## GaN (P6̄m2, No. 187)
MACE-MPA-0 (machine-learned potential) results
energy relative to the wurtzite structure: 815.8 meV/atom

## BCT-ZnO
PBE+D3 results
remark: doubtful: it includes the strain energy of another functional's geometry
energy relative to the wurtzite structure: 30.28 meV/atom

## B1 CdS
DFT (PBE) results
remark: doubtful: it includes the strain energy of another functional's geometry
energy relative to the wurtzite structure: 132.1 meV/atom

## zinc-blende AlN
DFT (LDA) results
energy relative to the wurtzite structure: 22.73 meV/atom

## zinc-blende InN
DFT (PBE) results
energy relative to the wurtzite structure: 9.80 meV/atom

## BN (Fm3̄m, No. 225)
rev-vdW-DF2 results
energy relative to the wurtzite structure: 1728 meV/atom